r2SCAN ΔSCF on r2SCAN+rVV10 geometries gives a surface Hf atom (bonded to 5 O and H, and to C of the adsorbate; 0.8 Å below the adsorbate-free surface's top heavy atom) beside intact adsorbed GaEt3 on bare monoclinic-phase HfO2 (001) substrate (coverage 0.95 per nm²) (remark: its lab check passed, but had no case like this; the surface is metastable, as it has a lower form; its calibration, in a metal, may not carry over; less sure for a transition metal in a compound) a core-level Hf 4f7/2 binding energy (from the vacuum level of the adsorbate-free surface, calibrated to one measured line) of 22.15 eV.